Calculated properties

Au3Zn8 in C2/m by GGA-PBEsol => volume 14.6 Å3/atom